Simulation summary

a-In-Ga-O (cation ratio In:Ga = 1:2), O atom (bonded to 3 Ga; 2.98 Å from the defect) at interstitial H (charge +1; as a hydroxyl; nearest metals Ga at 2.6 Å, Ga at 2.6 Å, Ga at 2.7 Å, Ga at 3.1 Å and In at 3.3 Å)
functional: r²SCAN
remark: not checked against measurements; a learned potential made the glass; includes a lasting rearrangement of the glass; without the cell's charged background, about 0.2 eV higher per unit of positive charge; with the core hole its sign may differ
initial-state contribution to the O 1s binding energy shift from the average over O atoms in the defect-free film: 0.38 eV
O 1s binding energy shift in the initial-state approximation, relative to the same atom without the defect: 0.09 eV

amorphous In-Ga-Zn-O (In:Ga:Zn = 1:3:6), O atom (bonded to 1 In and 3 Zn; 2.81 Å from the defect) at an O vacancy with one H 3.6 Å away (charge -1; as H on metal; the missing O was bonded to 4 Zn; the metals nearest to the vacant site are Zn at 1.6 Å, In at 1.6 Å, Zn at 1.9 Å, Zn at 3.3 Å and Zn at 3.5 Å)
functional: r²SCAN
remark: not checked against measurements; a learned potential made the glass; metals trap two of the electrons, and in HSE06 such forms are almost never as stable as charge +1; without the cell's charged background, about 0.2 eV higher per unit of positive charge; with the core hole its sign may differ
initial-state contribution to the O 1s binding energy shift from the average over O atoms in the defect-free film: -0.56 eV
O 1s binding energy shift in the initial-state approximation, relative to the same atom without the defect: -0.07 eV

low-density a-InGaZnO₄ model with ρ = 5.24 g·cm⁻³, O atom (bonded to 2 In and 2 Zn; 3.36 Å from the defect) at an O vacancy with one H 3.7 Å away (charge -1; as H on metal; the missing O was bonded to 1 In and 2 Zn; the metals nearest to the vacant site are In at 1.7 Å, Zn at 1.8 Å, Zn at 1.9 Å, Zn at 2.5 Å and Zn at 3.2 Å)
functional: r²SCAN
remark: not checked against measurements; a learned potential made the glass; metals trap two of the electrons, and in HSE06 such forms are almost never as stable as charge +1; without the cell's charged background, about 0.2 eV higher per unit of positive charge; with the core hole its sign may differ
initial-state contribution to the O 1s binding energy shift from the average over O atoms in the defect-free film: -0.28 eV
O 1s binding energy shift in the initial-state approximation, relative to the same atom without the defect: -0.24 eV

amorphous In-Ga-Zn-O (In:Ga:Zn = 3:1:1), O atom (bonded to 3 In and 1 Zn; 3.11 Å from the defect) at an O vacancy (charge +2; the missing O was bonded to 2 In and 1 Ga; nearest metals Ga at 1.8 Å, In at 2.0 Å, In at 2.5 Å, In at 3.4 Å and Zn at 3.5 Å)
functional: r²SCAN
remark: not checked against measurements; a learned potential made the glass; includes a lasting rearrangement of the glass; without the cell's charged background, about 0.2 eV higher per unit of positive charge; with the core hole its sign may differ
initial-state contribution to the O 1s binding energy shift from the average over O atoms in the defect-free film: 0.13 eV
O 1s binding energy shift in the initial-state approximation, relative to the same atom without the defect: 0.18 eV

amorphous In-Ga-Zn oxide (In:Ga:Zn = 1:2:1), O atom (bonded to 2 Ga and 1 Zn; 2.95 Å from the defect) at interstitial H (charge +1; as a hydroxyl; nearest metals Ga at 2.5 Å, In at 2.7 Å, In at 3.0 Å, Zn at 3.0 Å and Ga at 3.1 Å)
functional: r²SCAN
remark: not checked against measurements; a learned potential made the glass; without the cell's charged background, about 0.2 eV higher per unit of positive charge; with the core hole its sign may differ
initial-state contribution to the O 1s binding energy shift from the average over O atoms in the defect-free film: 0.26 eV
O 1s binding energy shift in the initial-state approximation, relative to the same atom without the defect: 0.14 eV

amorphous In-Ga-Zn oxide (In:Ga:Zn = 3:2:1), O atom (bonded to 2 In, 1 Ga and 1 Zn; 3.73 Å from the defect) at an O vacancy holding two H (charge 0; as two H on metals; the missing O was bonded to 2 In and 2 Ga; nearest metals Ga at 1.6 Å, Ga at 1.9 Å, In at 2.9 Å, In at 3.4 Å and In at 3.5 Å)
functional: r²SCAN
remark: not checked against measurements; a learned potential made the glass; includes a lasting rearrangement of the glass; with the core hole its sign may differ
initial-state contribution to the O 1s binding energy shift from the average over O atoms in the defect-free film: 0.76 eV
O 1s binding energy shift in the initial-state approximation, relative to the same atom without the defect: 0.64 eV

amorphous In-Ga-Zn oxide (In:Ga:Zn = 2:1:2), O atom (bonded to 1 In and 2 Ga; to 2 In and 2 Ga without the defect; 3.69 Å from the defect) at interstitial H (charge -1; as H on metal; nearest metals In at 1.8 Å, In at 2.2 Å, Ga at 2.7 Å, Zn at 2.8 Å and Ga at 2.9 Å)
functional: r²SCAN
remark: not checked against measurements; a learned potential made the glass; usually not the lowest form at this charge; without the cell's charged background, about 0.2 eV higher per unit of positive charge; with the core hole its sign may differ
initial-state contribution to the O 1s binding energy shift from the average over O atoms in the defect-free film: 0.07 eV
O 1s binding energy shift in the initial-state approximation, relative to the same atom without the defect: -0.15 eV

a-Ga-Zn-O (cation ratio Ga:Zn = 1:2), O atom (bonded to 1 Ga and 2 Zn; 1.92 Å from the defect) at an O vacancy (charge +2; the missing O was bonded to 3 Zn; nearest metals Zn at 1.8 Å, Zn at 1.9 Å, Ga at 3.0 Å, Ga at 3.1 Å and Ga at 3.2 Å)
functional: r²SCAN
remark: not checked against measurements; a learned potential made the glass; includes a lasting rearrangement of the glass; without the cell's charged background, about 0.2 eV higher per unit of positive charge; with the core hole its sign may differ
initial-state contribution to the O 1s binding energy shift from the average over O atoms in the defect-free film: -0.14 eV
O 1s binding energy shift in the initial-state approximation, relative to the same atom without the defect: 0.55 eV

a-In-Zn-O (cation ratio In:Zn = 2:1), O atom (bonded to 4 In; 3.26 Å from the defect) at an O vacancy with one H 4.4 Å away (charge -1; as H on metal; the missing O was bonded to 2 In and 2 Zn; the metals nearest to the vacant site are In at 1.8 Å, In at 2.0 Å, Zn at 2.2 Å, Zn at 3.2 Å and In at 3.5 Å)
functional: r²SCAN
remark: not checked against measurements; a learned potential made the glass; the structure isn't a minimum in HSE06; it may ionize in a larger cell; metals trap two of the electrons, and in HSE06 such forms are almost never as stable as charge +1; without the cell's charged background, about 0.2 eV higher per unit of positive charge; with the core hole its sign may differ
initial-state contribution to the O 1s binding energy shift from the average over O atoms in the defect-free film: 0.03 eV
O 1s binding energy shift in the initial-state approximation, relative to the same atom without the defect: -0.05 eV

amorphous In-Ga-Zn-O (In:Ga:Zn = 2:1:3), O atom (bonded to 1 In and 2 Ga; 1.85 Å from the defect) at an O vacancy (charge +2; the missing O was bonded to 2 Ga and 1 Zn; nearest metals Ga at 1.4 Å, Zn at 2.2 Å, Ga at 2.5 Å, Zn at 2.7 Å and Zn at 2.8 Å)
functional: r²SCAN
remark: not checked against measurements; a learned potential made the glass; includes a lasting rearrangement of the glass; without the cell's charged background, about 0.2 eV higher per unit of positive charge; with the core hole its sign may differ
initial-state contribution to the O 1s binding energy shift from the average over O atoms in the defect-free film: 0.21 eV
O 1s binding energy shift in the initial-state approximation, relative to the same atom without the defect: 0.60 eV

a-In-Zn-O (cation ratio In:Zn = 1:2), O atom (bonded to 2 In and 2 Zn; 2.60 Å from the defect) at an O vacancy with two H 4.1 and 4.2 Å away (charge 0; as two H on metals; the missing O was bonded to 4 In; the metals nearest to the vacant site are In at 2.3 Å, In at 2.6 Å, In at 2.6 Å, In at 2.8 Å and Zn at 3.0 Å)
functional: r²SCAN
remark: not checked against measurements; a learned potential made the glass; with the core hole its sign may differ
initial-state contribution to the O 1s binding energy shift from the average over O atoms in the defect-free film: 0.43 eV
O 1s binding energy shift in the initial-state approximation, relative to the same atom without the defect: -0.33 eV

amorphous Ga2O3, O atom (bonded to 3 Ga; 3.06 Å from the defect) at interstitial H (charge -1; as H on metal; nearest metals Ga at 1.6 Å, Ga at 1.9 Å, Ga at 2.9 Å, Ga at 3.0 Å and Ga at 3.4 Å)
functional: r²SCAN
remark: not checked against measurements; a learned potential made the glass; usually not the lowest form at this charge; includes a lasting rearrangement of the glass; without the cell's charged background, about 0.2 eV higher per unit of positive charge; with the core hole its sign may differ
initial-state contribution to the O 1s binding energy shift from the average over O atoms in the defect-free film: 0.34 eV
O 1s binding energy shift in the initial-state approximation, relative to the same atom without the defect: -0.25 eV

a-In-Zn-O (cation ratio In:Zn = 1:1), O atom (bonded to 3 In and 1 Zn; 3.49 Å from the defect) at interstitial H (charge -1; as a hydroxyl; nearest metals In at 2.5 Å, In at 2.5 Å, In at 2.7 Å, Zn at 2.8 Å and In at 2.9 Å)
functional: r²SCAN
remark: not checked against measurements; a learned potential made the glass; it may ionize in a larger cell; metals trap two of the electrons, and in HSE06 such forms are almost never as stable as charge +1; without the cell's charged background, about 0.2 eV higher per unit of positive charge; with the core hole its sign may differ
initial-state contribution to the O 1s binding energy shift from the average over O atoms in the defect-free film: -0.07 eV
O 1s binding energy shift in the initial-state approximation, relative to the same atom without the defect: -0.15 eV

a-In-Ga-O (cation ratio In:Ga = 3:1), O atom (bonded to 3 In and 1 Ga; 3.08 Å from the defect) at an O vacancy holding two H (charge 0; as two H on metals; the missing O was bonded to 3 In and 1 Ga; nearest metals Ga at 2.1 Å, In at 2.2 Å, In at 2.2 Å, In at 2.3 Å and In at 3.6 Å)
functional: r²SCAN
remark: not checked against measurements; a learned potential made the glass; with the core hole its sign may differ
initial-state contribution to the O 1s binding energy shift from the average over O atoms in the defect-free film: 0.29 eV
O 1s binding energy shift in the initial-state approximation, relative to the same atom without the defect: -0.08 eV

amorphous In-Ga-Zn-O (In:Ga:Zn = 1:1:2), O atom (bonded to 2 In and 2 Zn; 3.13 Å from the defect) at an O vacancy (charge +2; the missing O was bonded to 1 Ga and 3 Zn; nearest metals Zn at 2.2 Å, Zn at 2.3 Å, Zn at 2.3 Å, Ga at 2.7 Å and Zn at 3.2 Å)
functional: r²SCAN
remark: not checked against measurements; a learned potential made the glass; without the cell's charged background, about 0.2 eV higher per unit of positive charge; with the core hole its sign may differ
initial-state contribution to the O 1s binding energy shift from the average over O atoms in the defect-free film: 0.47 eV
O 1s binding energy shift in the initial-state approximation, relative to the same atom without the defect: 0.39 eV

a-In-Ga-O (cation ratio In:Ga = 1:5), O atom (bonded to 3 Ga; 3.28 Å from the defect) at interstitial H (charge -1; as H on metal; nearest metals Ga at 1.5 Å, Ga at 2.7 Å, Ga at 2.8 Å, Ga at 2.9 Å and Ga at 3.1 Å)
functional: r²SCAN
remark: not checked against measurements; a learned potential made the glass; usually not the lowest form at this charge; without the cell's charged background, about 0.2 eV higher per unit of positive charge; with the core hole its sign may differ
initial-state contribution to the O 1s binding energy shift from the average over O atoms in the defect-free film: -0.19 eV
O 1s binding energy shift in the initial-state approximation, relative to the same atom without the defect: -0.07 eV

amorphous In-Zn oxide (In:Zn = 1:5), O atom (bonded to 4 Zn; 2.98 Å from the defect) (the higher in shift of 2 such) at interstitial H (charge -1; as a hydroxyl; nearest metals Zn at 2.3 Å, Zn at 2.5 Å, Zn at 2.5 Å, Zn at 2.5 Å and In at 2.8 Å)
functional: r²SCAN
remark: not checked against measurements; a learned potential made the glass; it may ionize in a larger cell; metals trap two of the electrons, and in HSE06 such forms are almost never as stable as charge +1; includes a lasting rearrangement of the glass; without the cell's charged background, about 0.2 eV higher per unit of positive charge; with the core hole its sign may differ
initial-state contribution to the O 1s binding energy shift from the average over O atoms in the defect-free film: 0.12 eV
O 1s binding energy shift in the initial-state approximation, relative to the same atom without the defect: 0.03 eV

a-In-Ga-O (cation ratio In:Ga = 2:1), O atom (bonded to 5 In; to 4 In without the defect; 3.93 Å from the defect) at interstitial H (charge +1; as a hydroxyl; nearest metals In at 2.5 Å, In at 2.6 Å, Ga at 2.6 Å, In at 3.0 Å and In at 3.3 Å)
functional: r²SCAN
remark: not checked against measurements; a learned potential made the glass; without the cell's charged background, about 0.2 eV higher per unit of positive charge; with the core hole its sign may differ
initial-state contribution to the O 1s binding energy shift from the average over O atoms in the defect-free film: 0.07 eV
O 1s binding energy shift in the initial-state approximation, relative to the same atom without the defect: 0.33 eV

a-In-Ga-O (cation ratio In:Ga = 1:1), O atom (bonded to 2 In and 1 Ga; 3.59 Å from the defect) at an O vacancy (charge +2; the missing O was bonded to 4 In; nearest metals In at 2.1 Å, In at 2.2 Å, In at 2.2 Å, In at 2.2 Å and Ga at 3.4 Å)
functional: r²SCAN
remark: not checked against measurements; a learned potential made the glass; without the cell's charged background, about 0.2 eV higher per unit of positive charge; with the core hole its sign may differ
initial-state contribution to the O 1s binding energy shift from the average over O atoms in the defect-free film: -0.10 eV
O 1s binding energy shift in the initial-state approximation, relative to the same atom without the defect: 0.24 eV

a-Ga-Zn-O (cation ratio Ga:Zn = 5:1), O atom (bonded to 2 Ga and 1 Zn; 3.78 Å from the defect) at interstitial H (charge -1; as a hydroxyl; nearest metals Ga at 2.5 Å, Ga at 2.5 Å, Ga at 2.5 Å, Zn at 2.6 Å and Ga at 3.2 Å)
functional: r²SCAN
remark: not checked against measurements; a learned potential made the glass; metals trap two of the electrons; without the cell's charged background, about 0.2 eV higher per unit of positive charge; with the core hole its sign may differ
initial-state contribution to the O 1s binding energy shift from the average over O atoms in the defect-free film: -0.38 eV
O 1s binding energy shift in the initial-state approximation, relative to the same atom without the defect: -0.08 eV

In₂O₃ with an amorphous structure, O atom (bonded to 4 In; 2.85 Å from the defect) at interstitial H (charge -1; as a hydroxyl; nearest metals In at 2.4 Å, In at 2.5 Å, In at 2.7 Å, In at 2.9 Å and In at 2.9 Å)
functional: r²SCAN
remark: not checked against measurements; a learned potential made the glass; it may ionize in a larger cell; metals trap two of the electrons, and in HSE06 such forms are almost never as stable as charge +1; includes a lasting rearrangement of the glass; without the cell's charged background, about 0.2 eV higher per unit of positive charge; with the core hole its sign may differ
initial-state contribution to the O 1s binding energy shift from the average over O atoms in the defect-free film: 0.38 eV
O 1s binding energy shift in the initial-state approximation, relative to the same atom without the defect: -0.17 eV

amorphous In-Ga-Zn-O (In:Ga:Zn = 1:4:1), O atom (bonded to 2 In and 1 Ga; 3.94 Å from the defect) at an O vacancy holding two H (charge 0; as two H on metals; the missing O was bonded to 1 In, 1 Ga and 1 Zn; nearest metals Zn at 2.1 Å, Ga at 2.2 Å, In at 2.6 Å, Ga at 2.8 Å and Zn at 3.1 Å)
functional: r²SCAN
remark: not checked against measurements; a learned potential made the glass; with the core hole its sign may differ
initial-state contribution to the O 1s binding energy shift from the average over O atoms in the defect-free film: 0.08 eV
O 1s binding energy shift in the initial-state approximation, relative to the same atom without the defect: 0.17 eV

a-In-Zn-O (cation ratio In:Zn = 5:1), O atom (bonded to 2 In and 2 Zn; 3.75 Å from the defect) at an O vacancy holding one H (charge +1; as H on metal; the missing O was bonded to 3 In and 1 Zn; nearest metals In at 1.8 Å, In at 2.0 Å, Zn at 2.2 Å, In at 2.4 Å and In at 3.4 Å)
functional: r²SCAN
remark: not checked against measurements; a learned potential made the glass; includes a lasting rearrangement of the glass; without the cell's charged background, about 0.2 eV higher per unit of positive charge; with the core hole its sign may differ
initial-state contribution to the O 1s binding energy shift from the average over O atoms in the defect-free film: 0.52 eV
O 1s binding energy shift in the initial-state approximation, relative to the same atom without the defect: 0.02 eV

a-In-Zn-O (cation ratio In:Zn = 1:3), O atom (bonded to 3 Zn; to 4 Zn without the defect; 3.81 Å from the defect) at an O vacancy holding one H (charge +1; as H on metal; the missing O was bonded to 1 In and 3 Zn; nearest metals Zn at 2.0 Å, Zn at 2.1 Å, In at 2.4 Å, Zn at 2.8 Å and Zn at 3.4 Å)
functional: r²SCAN
remark: not checked against measurements; a learned potential made the glass; without the cell's charged background, about 0.2 eV higher per unit of positive charge; with the core hole its sign may differ
initial-state contribution to the O 1s binding energy shift from the average over O atoms in the defect-free film: -0.05 eV
O 1s binding energy shift in the initial-state approximation, relative to the same atom without the defect: -0.33 eV